First-principles data

[PBEsol on HSE06 geometries] rutile (titanium(IV) oxide), complex formed by an O vacancy and an Al atom occupying a Ti lattice site, charge +2, spin 1/2, about C1 symmetry, nucleus: Ti with 6 O at 1.80 to 2.20 Å, 2.2 Å from the atom with the most spin: isotropic ⁴⁷Ti hyperfine coupling a = 1.75 MHz, axial ⁴⁷Ti hyperfine coupling b (A∥ = a + 2b) = 0.13 MHz, quadrupole coupling eQVzz/h of ⁴⁷Ti = 14.8 MHz, net spin on the atom (in its Voronoi cell) = -0.012 electrons
[PBEsol on HSE06 geometries] 4H-carborundum, complex formed by a Si vacancy and a Ti atom occupying a Si lattice site, 4H polytype, charge -3, spin 1/2, on the hexagonal site of Si and the quasi-cubic site of Si, about C1 symmetry, nucleus: Ti with 4 C at 1.85 to 2.19 Å, part of the defect, 4.32 Å from the atom with the most spin (remark: transition-metal guests' couplings missed their lab check): isotropic ⁴⁷Ti hyperfine coupling a = 0.03 MHz, axial ⁴⁷Ti hyperfine coupling b (A∥ = a + 2b) = -0.17 MHz
[HSE] HfZrO4 (Pc), Ti on Hf's site, polar orthorhombic phase, Hf and Zr in alternate (001) planes, charge +1, spin 1/2, about C1 symmetry, nucleus: Ti with 7 O at 1.89 to 2.30 Å, part of the defect, 2.14 Å from the atom with the most spin (remark: transition-metal guests' couplings missed their lab check; a lower, rearranged state exists; much of the isotropic part may be the PAW potential's error; the orbital term is left out, and may be large): isotropic ⁴⁷Ti hyperfine coupling a = 3.40 MHz
[HSE] tetragonal strontium titanium oxide, Ti vacancy, charge -3, spin 1/2, about C1 symmetry, nucleus: Ti with 6 O at 1.86 to 2.06 Å, 1.94 Å from the atom with the most spin (remark: this charge is never the stable one; some of the distortion may be the host's own): isotropic ⁴⁷Ti hyperfine coupling a = 3.96 MHz, axial ⁴⁷Ti hyperfine coupling b (A∥ = a + 2b) = -0.47 MHz, quadrupole coupling eQVzz/h of ⁴⁷Ti = 27.4 MHz, field-gradient asymmetry η = 0.58, net spin on the atom (in its Voronoi cell) = -0.036 electrons, net s spin on the atom (in its PAW sphere) = -0.002 electrons